Calculated properties

* saddle-point configuration for an inward O hop at the Cu(111) surface, between the most favorable site in the first 2.15 Å below the surface and the most favorable one 2.15–4.3 Å down, 2.0 O atoms/nm²: rev-vdW-DF2 Δz of O from the topmost clean-surface atoms (positive outward) -1.94 Å, distance between O and the closest Cu atom 1.81 Å, partial charge on O from Bader analysis -1.01 e
* the transition state for diffusion of O into the Rh(111) surface, the most weakly bound atom of an adsorbed layer of 5.3 O atoms/nm² (3 per cell), with the others left on the surface, between its most stable site up to 2.15 Å deep and that 2.15 to 4.3 Å deep: rev-vdW-DF2 Δz of O from the topmost clean-surface atoms (positive outward) -1.88 Å, distance between O and the closest Rh atom 1.84 Å, distance d_O–O to the nearest neighbouring O of the overlayer 3.15 Å, partial charge on O from Bader analysis -0.81 e
* atomic oxygen adsorbed on the aluminum-terminated (110) surface of Al3Ta, oxygen in the energetically favored site, area density 1.4 nm⁻²: rev-vdW-DF2 Δz of O from the topmost clean-surface atoms (positive outward) 0.64 Å, distance between O and the closest Al atom 1.79 Å, partial charge on O from Bader analysis -1.58 e
* oxygen interstitial in the subsurface region of θ-CuAl2(001) (Al-terminated), O coverage 5.5 atoms/nm² (4 per cell), most weakly bound atom at its most stable subsurface site within 2.15 Å of the surface, the rest staying adsorbed: rev-vdW-DF2 Δz of O from the topmost clean-surface atoms (positive outward) -1.39 Å, distance between O and the closest Al atom 1.82 Å, distance d_O–O to the nearest neighbouring O of the overlayer 2.55 Å, partial charge on O from Bader analysis -1.79 e
* O_Si defect at a site 2.1 Å beneath the Ru/Si-terminated (110) surface of CsCl-structured RuSi, relaxed O position: off-site: rev-vdW-DF2 (remark: metastable, as the impurity lies over 1 eV lower away from the site) Δz of O from the topmost clean-surface atoms (positive outward) -2.05 Å, O offset from the lattice site 1.60 Å, distance between O and the closest Si atom 1.73 Å, distance between O and the closest Ru atom 2.01 Å, partial charge on O from Bader analysis -1.22 e, maximum atomic displacement d_max in the host 0.40 Å
* subsurface interstitial O under the Ni-terminated δ-Ni2Si(100) surface, axes b < a < c, the most weakly bound atom of an adsorbed layer of 9.6 O atoms/nm² (5 per cell), with the others left on the surface, most stable site up to 2.15 Å deep: rev-vdW-DF2 (remark: a host atom moved far off its site; metastable, as a structure with a displaced host atom lies lower) Δz of O from the topmost clean-surface atoms (positive outward) -0.54 Å, distance between O and the closest Si atom 1.73 Å, distance between O and the closest Ni atom 1.87 Å, distance d_O–O to the nearest neighbouring O of the overlayer 2.43 Å, partial charge on O from Bader analysis -1.23 e
* atomic oxygen adsorbed on the silicon-terminated (10-12) surface of NbSi2, oxygen in the energetically favored site, area density 1.0 nm⁻²: rev-vdW-DF2 Δz of O from the topmost clean-surface atoms (positive outward) -0.06 Å, distance between O and the closest Si atom 1.72 Å, distance between O and the closest Nb atom 2.11 Å, partial charge on O from Bader analysis -1.38 e
* atomic O on the Si-terminated tetragonal WSi2(112) surface, oxygen in the energetically favored site, area density 1.2 nm⁻²: rev-vdW-DF2 Δz of O from the topmost clean-surface atoms (positive outward) 0.76 Å, distance between O and the closest Si atom 1.71 Å, partial charge on O from Bader analysis -1.58 e
* substitutional O at a top-layer Al site of the Al-terminated NiAl(100) surface, relaxed O position: off-site: rev-vdW-DF2 (remark: metastable, as the impurity lies over 1 eV lower away from the site) Δz of O from the topmost clean-surface atoms (positive outward) 0.11 Å, O offset from the lattice site 1.35 Å, distance between O and the closest Al atom 1.74 Å, distance between O and the closest Ni atom 2.05 Å, partial charge on O from Bader analysis -1.29 e, maximum atomic displacement d_max in the host 0.25 Å
* Al-terminated RuAl(100) with one Ru atom 1.3 Å below the surface replaced by O, relaxed O position: off-site: rev-vdW-DF2 Δz of O from the topmost clean-surface atoms (positive outward) 0.75 Å, O offset from the lattice site 2.05 Å, distance between O and the closest Al atom 1.85 Å, partial charge on O from Bader analysis -1.73 e, maximum atomic displacement d_max in the host 0.41 Å
* atomic oxygen adsorbed on the silicon-terminated (111) surface of CoSi2, 5 O* per cell, areal density 10.1 nm⁻², weakest-binding O at its minimum-energy site, other O* staying adsorbed: rev-vdW-DF2 (remark: the layer reconstructs the surface, and other reconstructions may be lower; metastable, as a structure with a displaced host atom lies lower) Δz of O from the topmost clean-surface atoms (positive outward) 0.82 Å, distance between O and the closest Si atom 1.70 Å, distance d_O–O to the nearest neighbouring O of the overlayer 2.56 Å, partial charge on O from Bader analysis -1.48 e
* atomic oxygen adsorbed on the silicon-terminated (011) surface of PtSi, axes b < a < c, the most weakly bound atom of an adsorbed layer of 10.1 O atoms/nm² (8 per cell), with the others left on the surface, most stable site: rev-vdW-DF2 (remark: metastable, as a structure with a displaced host atom lies over 1 eV lower) Δz of O from the topmost clean-surface atoms (positive outward) 1.14 Å, distance between O and the closest Si atom 1.58 Å, distance d_O–O to the nearest neighbouring O of the overlayer 2.79 Å, partial charge on O from Bader analysis -1.28 e
* interstitially dissolved O in the subsurface region of Al3Sc(111) terminated by Al and Sc, O coverage 4.6 atoms/nm² (4 per cell), most weakly bound atom at its most stable subsurface site within 2.15 Å of the surface, the rest staying adsorbed: rev-vdW-DF2 Δz of O from the topmost clean-surface atoms (positive outward) -0.52 Å, distance between O and the closest Al atom 1.84 Å, distance between O and the closest Sc atom 2.12 Å, distance d_O–O to the nearest neighbouring O of the overlayer 2.55 Å, partial charge on O from Bader analysis -1.74 e
* one O atom filling a single Si vacancy 3.4 Å beneath the Si/Ti-terminated (210) facet of TiSi, axes b < c < a, O relaxes off the site: rev-vdW-DF2 Δz of O from the topmost clean-surface atoms (positive outward) -3.18 Å, O offset from the lattice site 0.83 Å, distance between O and the closest Ti atom 1.91 Å, partial charge on O from Bader analysis -1.30 e, maximum atomic displacement d_max in the host 0.38 Å
* Al-terminated Al3Ti(110) with one Ti atom 1.3 Å below the surface replaced by O, relaxed O position: off-site: rev-vdW-DF2 (remark: metastable, as the impurity lies lower away from the site) Δz of O from the topmost clean-surface atoms (positive outward) -0.06 Å, O offset from the lattice site 1.83 Å, distance between O and the closest Al atom 1.85 Å, partial charge on O from Bader analysis -1.75 e, maximum atomic displacement d_max in the host 0.44 Å
* the transition state for diffusion of O into the Pd(100) surface, 1.6 O atoms/nm², between its most stable site on the surface and that up to 2.15 Å deep: rev-vdW-DF2 Δz of O from the topmost clean-surface atoms (positive outward) -0.21 Å, distance between O and the closest Pd atom 1.96 Å, partial charge on O from Bader analysis -0.74 e
* subsurface interstitial O under the Si-terminated MnP-type RhSi(011) surface, axes b < a < c, 1.3 O atoms/nm², most stable site up to 2.15 Å deep: rev-vdW-DF2 Δz of O from the topmost clean-surface atoms (positive outward) -2.11 Å, distance between O and the closest Si atom 1.71 Å, distance between O and the closest Rh atom 2.04 Å, partial charge on O from Bader analysis -1.51 e
* subsurface O_i in TaSi2(10-12) (Si termination), energetically most favourable site up to 2.15 Å into the slab, at 1.0 O atoms per square nanometre: rev-vdW-DF2 Δz of O from the topmost clean-surface atoms (positive outward) -2.17 Å, distance between O and the closest Si atom 1.71 Å, distance between O and the closest Ta atom 2.12 Å, partial charge on O from Bader analysis -1.41 e
* O in place of one Si atom 3.2 Å below the Si-terminated Mo3Si(110) surface, O relaxes off the site: rev-vdW-DF2 Δz of O from the topmost clean-surface atoms (positive outward) -2.23 Å, O offset from the lattice site 1.12 Å, distance between O and the closest Mo atom 1.99 Å, partial charge on O from Bader analysis -1.08 e, maximum atomic displacement d_max in the host 0.24 Å
* O in place of one Si atom 2.7 Å below the Si-terminated hexagonal MoSi2(10-11) surface, O relaxes off the site: rev-vdW-DF2 (remark: metastable, as the impurity lies lower away from the site) Δz of O from the topmost clean-surface atoms (positive outward) -1.37 Å, O offset from the lattice site 1.64 Å, distance between O and the closest Si atom 1.73 Å, partial charge on O from Bader analysis -1.54 e, maximum atomic displacement d_max in the host 0.62 Å
* subsurface O_i in IrSi(011) (Si termination), axes b < a < c, 1.3 O atoms/nm², most stable site 2.15 to 4.3 Å deep: rev-vdW-DF2 (remark: a whole plane shifted sideways, so it may depend on the slab's size) Δz of O from the topmost clean-surface atoms (positive outward) -3.37 Å, distance between O and the closest Si atom 1.71 Å, partial charge on O from Bader analysis -1.48 e
* one O atom filling a single Ni vacancy 1.6 Å beneath the Ni/Si-terminated (010) facet of NiSi, off-site relaxation of O, indices for a cell with b < a < c: rev-vdW-DF2 Δz of O from the topmost clean-surface atoms (positive outward) 0.38 Å, O offset from the lattice site 2.03 Å, distance between O and the closest Si atom 1.74 Å, distance between O and the closest Ni atom 2.15 Å, partial charge on O from Bader analysis -1.54 e, maximum atomic displacement d_max in the host 0.29 Å
* O in place of one Ir atom 2.3 Å below the Al/Ir-terminated IrAl(110) surface, O relaxes off the site: rev-vdW-DF2 (remark: metastable, as the impurity lies over 1 eV lower away from the site) Δz of O from the topmost clean-surface atoms (positive outward) -2.24 Å, O offset from the lattice site 1.16 Å, distance between O and the closest Al atom 2.02 Å, distance between O and the closest Ir atom 2.14 Å, partial charge on O from Bader analysis -1.55 e, maximum atomic displacement d_max in the host 0.28 Å
* O_Ir in Ir(100) (site depth 3.8 Å), relaxed O position: off-site: rev-vdW-DF2 (remark: the real surface reconstructs, unlike this one) Δz of O from the topmost clean-surface atoms (positive outward) -3.16 Å, O offset from the lattice site 1.05 Å, distance between O and the closest Ir atom 2.03 Å, partial charge on O from Bader analysis -0.76 e, maximum atomic displacement d_max in the host 0.09 Å